crystal; symmetry; system; theory; remark; result
Rh(cyclo-CH2CH2CHCHCH2CHCHCH)* → Rh* + cyclo-CH2CH2CHCHCH2CHCHCH* on Rh(100); -; -; harmonic transition-state theory on optB88-vdW//rev-vdW-DF2; "the same calculation in rev-vdW-DF2 missed its lab check on barriers; DFT didn't follow the whole path"; "log10(k_1/s⁻¹), forward step, T = 200 °C 2.8; log10(k_1/s⁻¹), forward step, T = 300 °C 4.4; log10(k_1/s⁻¹), forward step, T = 400 °C 5.6; log₁₀(k_−1/s⁻¹), reverse step, per site with θ = 1 for each reacting adsorbate, T = 300 °C 2.0"
a-InGaZnO (In:Ga:Zn = 3:2:1); -; "O atom (bonded to 3 In and 1 Ga; 2.99 Å from the defect) at interstitial H (charge -1; as a hydroxyl; nearest metals In at 2.6 Å, Zn at 2.6 Å, In at 2.7 Å, Ga at 2.8 Å and Ga at 3.0 Å)"; HSE06 on r²SCAN geometries; "such values missed their lab check; a learned potential made the glass; it may ionize in a larger cell; metals trap two of the electrons, and in HSE06 such forms are almost never as stable as charge +1"; ¹⁷O C_Q 2.44 MHz
reaction SiH3CH3* → SiH2CH3* + H* on Si-terminated MnP-type RhSi(011) (axes b < a < c) precovered with 4.4 PF3 per nm²; -; supercell area of 1.58 nm²; optB88-vdW//rev-vdW-DF2; "the same calculation in rev-vdW-DF2 missed its lab check on clean surfaces' barriers; any barrier to entering the layer is left out"; apparent activation barrier, referenced to the gas-phase reactant -0.19 eV
a-InGaZnO (In:Ga:Zn = 2:3:1); -; non-defective; r²SCAN ΔSCF; "such values missed their lab check; a learned potential made the glass"; "shift of the mean BE(O 1s) − BE(In 3d) versus crystalline In2O3, maximum over 8 quenched samples 0.29 eV; sample-to-sample variation (1σ) of the shift in the average O 1s minus In 3d binding-energy separation for 8 quenched samples 0.09 eV; change in the average core-level binding-energy difference O 1s minus Zn 2p from crystalline ZnO, average of 8 quenched samples -0.27 eV; ΔΔE_B(O 1s − Zn 2p), atom-averaged, relative to crystalline ZnO, lowest of 8 quenched samples -0.47 eV; shift of the mean BE(O 1s) − BE(Zn 2p) versus crystalline ZnO, maximum over 8 quenched samples -0.10 eV; sample-to-sample variation (1σ) of the shift in the average O 1s minus Zn 2p binding-energy separation for 8 quenched samples 0.13 eV"
addition MoO2I2(g) + Si2H6(g) → MoO(SiH3O)(SiH3)I2(g); -; -; ωB97M-V//ωB97X-D3(BJ); not checked against measurements; "free enthalpy of reaction Δ_rG at 200 °C and 1 bar -5.7 kJ/mol; free enthalpy of reaction Δ_rG at 300 °C and 1 bar 11.5 kJ/mol; free enthalpy of reaction Δ_rG at 400 °C and 1 bar 28.6 kJ/mol"
Ti2CN; I4_1/amd, tetragonal; rhenium in an interstitial position, atomically ordered alloy; optB86b-vdW on r²SCAN geometries; not checked against measurements; solution energy of Re relative to bulk Re 9.92 eV
4H-SiC; P63mc; Ti on Si's site next to interstitial N, 4H polytype, charge 0, spin 1/2, on the quasi-cubic site of Si, about Cs symmetry, nucleus: Si with 4 C at 1.85 to 1.89 Å, 2.65 Å from the atom with the most spin, mean of 2 alike; HSE; -; "N↑ − N↓ in the atom's Voronoi cell 0.062 electrons; s-projected spin magnetization within the atom's PAW sphere 0.011 electrons; integrated p spin density inside the atomic PAW sphere 0.040 electrons; integrated d spin density inside the atomic PAW sphere 0.008 electrons"
a-InGaZnO (In:Ga:Zn = 1:2:1); -; "Ga atom (bonded to 4 O; 3.01 Å from the defect) at an O vacancy holding one H (charge +1; as H on metal; the missing O was bonded to 2 Ga and 1 Zn; nearest metals Ga at 1.7 Å, Zn at 2.2 Å, Ga at 2.9 Å, Ga at 3.0 Å and Zn at 3.3 Å)"; HSE06 on r²SCAN geometries; "such values missed their lab check; a learned potential made the glass; includes a lasting rearrangement of the glass"; ⁷¹Ga quadrupolar coupling constant C_Q -21.4 MHz
antipolar orthorhombic (Pbca) ZrO2 with Ga on 6.25% of the cation sites and compensating vacancies on 1.56% of the O sites; -; clamped to the polar phase's (001) plane at 0% biaxial strain, in its own lowest orientation, one quasi-random Zr30Ga2O63 cell; GGA-PBEsol; not checked against measurements; computed band-gap energy (counting any defect levels) 3.55 eV
C2/CoAl(110) adsorption system (Al/Co-terminated, 6.6 AlCl/nm² preadsorbed); -; supercell area of 0.91 nm²; rev-vdW-DF2; -; "net Bader charge of the adsorbate -1.74 e; change in surface work function after adsorption 0.03 eV; upper end of the adsorbate's harmonic vibrational spectrum 1551 cm⁻¹"
zinc oxide; -; silver substituting for zinc complexed with sodium substituting for zinc, charge -1, spin 1/2, about Cs symmetry, nucleus: O with 3 Zn at 1.93 to 1.97 Å and 1 Ag at 2.12 Å, 2.12 Å from the atom with the most spin; HSE; sensitive to the k-mesh; "Fermi contact hyperfine coupling a_iso of ¹⁷O -9.86 MHz; anisotropic ¹⁷O hyperfine coupling constant b (A∥ = a + 2b) -12.3 MHz; ¹⁷O C_Q -0.89 MHz; electric field gradient asymmetry parameter 0.21; N↑ − N↓ in the atom's Voronoi cell 0.069 electrons; s-projected spin magnetization within the atom's PAW sphere 0.002 electrons"
tetragonal (P42/nmc) Hf0.5Zr0.5O2 with Be on 3.12% of the cation sites and compensating vacancies on 1.56% of the O sites; -; clamped to the polar phase's (111) plane at 0% biaxial strain, in its own lowest orientation, one quasi-random Zr16Hf15BeO63 cell; HSE06 on r²SCAN+rVV10 geometries; the same calculation in r2SCAN+rVV10 missed its lab check; total energy difference with respect to the Pca2_1 ferroelectric film 23.9 meV per formula unit